Al3 Ba3 In2 (P63/mmc), (10-10) slab, terminated by half a layer of Ba, with 2 Al beneath by r2SCAN meta-GGA => tensile surface stress averaged over directions 0.1 N/m
CuInxAl1−xTe2 (x = 0.75) (I-42d), random substitutional alloy by HSE06 hybrid DFT => calculated band gap 1.29 eV
Au4 Mn1 (I4/m), (101) slab, Au-terminated, with Au, Au and Mn beneath by r2SCAN meta-GGA => work function 4.91 eV
La2 Mg1 Pt4 Si3 (P-4m2), (001) slab, terminated by half a layer of Pt, with La beneath and, on the other side, terminated by half a layer of Pt, with MgSi beneath by r2SCAN meta-GGA => mean surface energy 1.34 J/m², mean tensile surface stress averaged over directions 1.1 N/m